At the DFT-PBE level, B2 RbBr (uniaxial strain ∥ [110]: +1.5%) shows a frequency of the lowest Γ-point optical mode (negative values denote imaginary frequencies) of 55.16 cm^-1.